Calculated properties

compound  functional  Hf-Br distance in the transition state (breaking bond) [Å]  Br-Si distance in the transition state (forming bond) [Å]  magnitude of the transition state's imaginary frequency (rigid slab) [cm-1]  net Bader charge on the adsorbate in the transition state [e]  zero-point correction to the forward barrier [eV]
reaction HfBr4* + Si* → HfBr3* + SiBr* on Si-terminated HfSi(210) (axes b < c < a)  rev-vdW-DF2  3.77  2.33  37  -0.75  0.00